First-principles data

| compound | functional | remark | per-path rate constant for adatom hopping on the terrace at 100 °C [s⁻¹] | per-path rate constant for adatom hopping on the terrace at 250 °C [s⁻¹] | per-path rate constant for adatom hopping on the terrace at 400 °C [s⁻¹] |
|---|---|---|---|---|---|
| a single Cr adatom at an A step (with a square microfacet) of Au(111) | transition-state theory on PBEsol with r2SCAN+rVV10's prefactor | the same calculation in r2SCAN+rVV10 missed its lab check on barriers; only a scale, as the barrier is under 3 kT | 8.9e+10 | 1.9e+11 | 2.8e+11 |